Task: estimate the transition-state theory on r²SCAN+rVV10 result for (cyclopentadienyl)tris(dimethylamido)hafnium adsorbed on a full inhibitor layer of C6H6 (bound by C6H6 → C6H5* + ½ H2; 2.7 per nm²), less one molecule per cell, on bare W(110) (1.48 nm² cell, gas at 10 Pa) (remark: not checked against measurements; with estimated vibrations).
Answer: log10(θ) at adsorption-desorption equilibrium for the intact molecule, 250 °C, reactions ignored 0.0

Q: What does transition-state theory on r²SCAN+rVV10 give for MoO2Cl2 adsorbed on a full inhibitor layer of acetylacetone (enol) (bound by Hacac → C5H7O2* + ½ H2; 3.3 per nm²), less one molecule per cell, on bare Mo(110) (1.54 nm² cell, gas at 10 Pa) (remark: not checked against measurements; with estimated vibrations)?
A: The log10(θ) at adsorption-desorption equilibrium for the intact molecule, 400 °C, reactions ignored is 0.0.

Task: estimate the transition-state theory on HSE06-D3(BJ)//r²SCAN+rVV10 result for WCl5 adsorbed on a full inhibitor layer of acetic acid (bound by AcOH + OH* → C2H3O2* + H2O; 3.4 per nm²), less one molecule per cell, on OH-terminated amorphous SiO2 (4.1 OH nm⁻²) (1.45 nm² supercell, gas pressure 10 Pa) (remark: not checked against measurements; one patch of a glass that a learned potential made; the slab has a lower form; with estimated vibrations).
Answer: log10(θ) at adsorption-desorption equilibrium for the intact molecule, 400 °C, reactions ignored -4.4

Q: What does transition-state theory on rev-vdW-DF2//r²SCAN+rVV10 give for isopropoxodimethylaluminium adsorbed on a-Si3N4 slab terminated by NH2 (4.3 nm⁻²) and NH (4.3 nm⁻²) (1.16 nm² supercell, gas pressure 10 Pa) (remark: not checked against measurements; one patch of a glass that a learned potential made; the slab has a lower form)?
A: The log10(θ) at adsorption-desorption equilibrium for the intact molecule, 250 °C, reactions ignored is -0.4.

Q: What does transition-state theory on r²SCAN+rVV10 give for RuO4 adsorbed on a full inhibitor layer of benzaldehyde (bound by benzaldehyde → C7H5O* + ½ H2; 2.5 per nm²), less one molecule per cell, on clean ruthenium (0001) surface (1.57 nm² supercell, gas pressure 10 Pa) (remark: not checked against measurements; the adsorbed precursor has a lower state, perhaps behind a barrier; with estimated vibrations)?
A: The log10(θ) at adsorption-desorption equilibrium for the intact molecule, 250 °C, reactions ignored is 0.0.

Q: What does transition-state theory on r²SCAN+rVV10 give for bis(cyclopentadienyl)dimethylhafnium adsorbed on a full inhibitor layer of butanethiol (bound by BuSH + OH* → C4H9S* + H2O; 3.3 per nm²) on OH-terminated amorphous HfO2 (6.7 OH nm⁻²) (1.19 nm² supercell, gas pressure 10 Pa) (remark: not checked against measurements; one patch of a glass that a learned potential made; with estimated vibrations)?
A: The log10(θ) at adsorption-desorption equilibrium for the intact molecule, 250 °C, reactions ignored is -7.9.

Task: estimate the transition-state theory on ωB97M-V//r²SCAN+rVV10 result for chlorotrimethylsilane adsorbed on OH-terminated amorphous Al2O3 (7.2 OH nm⁻²) (1.11 nm² supercell, gas pressure 10 Pa) (remark: not checked against measurements; one patch of a glass that a learned potential made; the slab has a lower form).
Answer: log10(θ) at adsorption-desorption equilibrium for the intact molecule, 250 °C, reactions ignored -6.0

Task: estimate the transition-state theory on rev-vdW-DF2//r²SCAN+rVV10 result for (1-ethyl-1,4-cyclohexadiene)(ethylbenzene)ruthenium adsorbed on a full inhibitor layer of butylphosphonic acid (bound by BuPO3H2 → PC4H10O3* + ½ H2; 5.6 per nm²) on bare TiN(100) (1.78 nm² cell, gas at 10 Pa) (remark: not checked against measurements; its electronic state is in doubt; with estimated vibrations).
Answer: log10(θ) at adsorption-desorption equilibrium for the intact molecule, 250 °C, reactions ignored -11.7